DFT results

| Crystal | Space group | System | Functional | Remark | Result | lab value |
|---|---|---|---|---|---|---|
| lithium aluminum tetrafluoride (LiAlF4) | Cmmm, No. 65 | - | HSE06@PBE | - | calculated direct band gap 9.946 eV | - |
| silver gallate (AgGaO2) | P4/mmm, No. 123 | - | PBE+D3(BJ) | - | average vF 1.976 10⁵ m/s | - |
| Ge5SnSiC5 | Pm, No. 6 | +1% uniaxial strain parallel to [010] | DFT-PBEsol | - | calculated Eg 0.00 eV | - |
| YInGaN3 | C2/m, No. 12 | P = 3 GPa | HSE06@PBE | - | calculated Eg 1.66 eV | - |
| Mo2CoNiSi2 | R-3m, No. 166 | +0.75% uniaxial strain parallel to [11-20] | PET-OMat-S (machine-learned potential) | - | volume per atom 14.7 Å^3/atom | - |
| GeSb2S2Te2 | Imm2, No. 44 | - | PET-OMat-S (machine-learned potential) | without LO-TO splitting | highest-frequency Γ mode without LO–TO splitting 313 cm-1 | - |
| PbHgSe2 | P-6m2 | - | DFT (LDA) | doubtful: it includes the strain energy of another functional's geometry | formation enthalpy -0.09 eV per atom | - |
| WV3As4 | P-3m1, No. 164 | - | PET-MAD-S 1.6 (machine-learned potential) | - | polycrystalline shear modulus in the Voigt-Reuss-Hill approximation 102.9 GPa; isotropic Young's modulus in the Voigt–Reuss–Hill (VRH) scheme 254.7 GPa; elastic modulus C11 233.7 GPa; elastic modulus C12 92.78 GPa; elastic modulus C13 126.0 GPa; elastic modulus C33 331.9 GPa | - |
| ordered Sn0.0625Ge0.3125Si0.625 | P1, No. 1 | -3.6% uniaxial strain parallel to [010] | DFT-PBEsol | - | strain energy Es 12.97 meV/atom; uniaxial stress (tension positive) -5.328 GPa | - |
| YTlBr4 | Cmmm, No. 65 | - | DFT-PBEsol | without LO-TO splitting | highest-frequency Γ mode without LO–TO splitting 193 cm-1 | - |
| TiAl3 | Imm2 | - | DFT-PBE | - | DOS within ~0.2 eV of EF 0.453 states/eV per atom; average vF 4.956 10⁵ m/s; Drude ħω_p (rms average over x, y and z) 5.042 eV; mean ρ0 × λ over crystal directions 13.51 10⁻¹⁶ Ω m² | - |
| NbWSi4 | Amm2 | +2.4% biaxial strain in the (010) plane, other dimensions held | DFT (r2SCAN) | doubtful | strain energy Es 20.86 meV/atom | - |
| ordered RuGe0.25Si0.75 | R3, No. 146 | - | DFT (LDA) | - | formation enthalpy -0.57 eV per atom | - |
| GaBP2 | P-4m2, No. 115 | P = 1.5 GPa | DFT (r2SCAN) | - | volume per atom 15.5 Å^3/atom | - |
| ordered Si0.5Ge0.5 | R-3m, No. 166 | (10-10)-plane biaxial strain: +1% | GFN1-xTB (tight binding) | - | lowest optical-branch frequency at the BZ center (negative for an imaginary mode) 71.70 cm-1 | - |
| ZrSi7C8 | P3m1, No. 156 | - | DFT-PBE | - | calculated Eg 0.83 eV | - |
| BiVO4 | P-4m2 | on the lattice of BiSbO4 | DFT-PBE | - | net spin moment 0.03 μB/atom | - |
| BaSb2 | C2/m, No. 12 | - | DFT (LDA) | doubtful: it includes the strain energy of another functional's geometry | energy relative to the P21/m phase 72.81 meV/atom | - |
| ordered Mg0.5Cd0.5Se | P3m1, No. 156 | - | DFT (LDA) | - | calculated direct band gap 1.158 eV | - |
| WZrSi2O8 | Pm | - | CHGNet 0.3.0 (machine-learned potential) | - | polycrystalline shear modulus in the Voigt-Reuss-Hill approximation 76.20 GPa; isotropic Young's modulus in the Voigt–Reuss–Hill (VRH) scheme 202.3 GPa; VRH Poisson's ratio 0.327; longitudinal sound speed in the polycrystalline material 6.935 km s⁻¹; aggregate shear-wave velocity VS 3.514 km s⁻¹; θD from the mean sound velocity 539.0 K | - |
| La-4310 (La4Ni3O10) | I4/mmm, No. 139 | +1.5% uniaxial strain parallel to [001] | DFT-PBEsol | doubtful | maximum site-projected spin moment 0.001 μB | - |
| CdZnTe2 | P3m1 | - | Stillinger-Weber (force field) | - | volume per atom 31.0 Å^3/atom | - |
| rhombohedral elemental antimony | R-3m, No. 166 | (0001)-plane biaxial strain: -1% | DFT-PBE | doubtful | DOS within ~0.2 eV of EF 0.084 states/eV per atom | - |
| cubic strontium difluoride | Fm-3m, No. 225 | - | DFT-PBEsol | - | static εr 7.1 | static permittivity = 6.5 (300 K, at 500 Hz-100 GHz) |